Within PBEsol, a N-for-O substitution in LiNbO3-type lithium metatantalate (4.17% N) is found to have a cell parameter a of 5.152 Å, a cell length c of 13.81 Å, an average nearest-neighbor distance at the 4-coordinate dopant site of 2.124 Å and a relative change in mean atomic volume of 0.546 %.
Within PBEsol, a Rb-for-Ba substitution (site 2 of 2) in Ba$_3$Hf$_2$SnO$_9$ [P4/mmm, #123] (1 in 6) is found to have a cell parameter a of 4.148 Å, a cell length c of 12.39 Å, an average nearest-neighbor distance at the 12-coordinate dopant site of 2.973 Å and a relative change in mean atomic volume of 0.220 %.
Within PBE, an O-for-N substitution in Hf$_3$ZnN [Cmcm, #63] (1 in 6) is found to have a substitution energy E$_{sub}$ of -1.30 eV.
Within r²SCAN+D3(BJ)-ATM, the neutral N self-interstitial in ordered In$_{0.5}$Sc$_{0.5}$N [Cm, #8] (36-atom cell, from the pure elements) (remark: doubtful: it includes the strain energy of another functional's geometry) is found to have a formation energy of 2.59 eV.